DFT results

Co2IrMn3Si6 [C2/m] / r2SCAN+rVV10 (remark: doubtful: it includes the strain energy of another functional's geometry) / energy of mixing from MnCoSi2 and MnIrSi2 in the P4/mmm structure: 16.05 meV/atom
(010) SbScTe3 surface [Pnma], 4.2 Å thick / hybrid DFT (HSE06) / electron affinity: 4.22 eV
Sc2GeSe4 [I41/amd], Al substituting for Ge, 1 in 4 / DFT (PBEsol) / theoretical widest gap near the Fermi level: 0.313 eV / theoretical gap between filled and empty levels: 0.000 eV
(10-10) AlNiZr surface [P-62m], 5.9 Å thick / DFT (r2SCAN) / mean distance to the nearest neighbour: 2.521 Å / distance between the film's outermost nuclei: 4.535 Å / shortest distance between two atoms: 2.404 Å
HfSe8Te2Ti4 [P-3m1], Zr on the Ti site (Zr_Ti) (site 1 of 2), 1 of 12 replaced / BEEF-vdW (remark: doubtful: it includes the strain energy of another functional's geometry) / substitution energy: -0.67 eV
TiW [R3], neutral Ti vacancy (V_Ti) (12-fold site), supercell of 32 atoms, under tungsten-rich conditions / DFT (r2SCAN) / defect formation energy: 3.00 eV
AuMg2Pd9 [P4/mmm], neutral antisite Mg on the Pd sublattice (Mg_Pd) (site 1 of 4), calculated in a cell of 24 atoms / DFT (r2SCAN) / density of states within about 0.4 eV of the Fermi level: 0.719 states/eV per atom
GdNbO4 (gadolinium niobate) [C2/c], N on the O site (N_O) (3-fold site), 1 of 16 replaced / DFT (PBEsol) (remark: doubtful: the run may have ended in a false, metastable or unconverged electronic or spin state) / net spin moment of the cell: 29 μB
Ca6O8Ta [I4/mmm] / DFT-LDA / density of states within about 0.4 eV of the Fermi level: 0.288 states/eV per atom
BiCu2O4 [C2/c] / SCAN+rVV10 / density of states within about 0.4 eV of the Fermi level: 0.285 states/eV per atom / spin polarisation near the Fermi level: 70.37 % / largest spin moment on one atom: 0.352 μB
BeK2O2 [P2_1/c], N on the O site (N_O) (next to 1 Be), 1 of 16 replaced / DFT (PBEsol) / theoretical widest gap near the Fermi level: 1.641 eV / theoretical gap between filled and empty levels: 0.828 eV
(110) Ge4HfSc surface [Amm2], 8.0 Å thick / PET-OMat-S (machine-learned potential) / surface energy: 1.15 J/m2
Pd5Se2Sn [I4/mmm] / MACE-MPA-0 (machine-learned potential) (remark: doubtful: it includes the strain energy of another functional's geometry) / energy of formation: -0.38 eV/atom
GaNi6Zn8 [R-3] / PET-OMat-S (machine-learned potential) (remark: without LO-TO splitting) / top optical phonon: 269 cm-1
InPd2Yb2 [P4/mbm], Mg on the In site (Mg_In), 1 of 6 replaced / DFT-LDA / substitution energy: 0.46 eV
CaCu2O3 [Pmmn], (100) surface, 6.1 Å film / SG4 (remark: doubtful: it includes the strain energy of another functional's geometry) / surface energy: 0.80 J/m2
(0001) CoFe4Ga2 surface [R-3m], 17.4 Å thick / DFT (PBEsol) / net moment: 1.25 μB/atom
GeSi4Sn3 [R3], neutral antisite Sn on the Ge sublattice (Sn_Ge), 32-atom supercell, referenced to the pure elements / SCAN (remark: doubtful: it includes the strain energy of another functional's geometry) / defect formation energy: -0.07 eV
InN3Sc2 [Pmmm], Al on the In site (Al_In), 1 of 4 replaced / hybrid DFT (HSE06) / theoretical widest gap near the Fermi level: 1.867 eV / theoretical gap between filled and empty levels: 1.867 eV
In6AlP6As [R3m], neutral Li interstitial, 42-atom cell, from the pure elements / DFT (r2SCAN) (remark: doubtful) / defect formation energy: 0.30 eV
Ir6NiPdPt4 [P-1] / SevenNet-l3i5 (machine-learned potential) / transverse speed of sound in a polycrystal: 2.103 km/s / elastic Debye temperature: 287.8 K
I8Li4PbSn [P-1] / hybrid DFT (HSE06) (remark: doubtful: it includes the strain energy of another functional's geometry) / energy of mixing from Li2SnI4 and Li2PbI4 in the C2/m structure: 0.201 meV/atom
Al3As2P [Pm], neutral As vacancy (V_As) (site 3 of 4), calculated in a cell of 48 atoms / DD-PBE0 / theoretical widest gap near the Fermi level: 0.945 eV / theoretical gap between filled and empty levels: 0.728 eV / net spin moment of the cell: 1 μB / largest spin moment on one atom: 0.067 μB
La8CuSn2 [P-1] / DFT (PBEsol) / bulk modulus: 41 GPa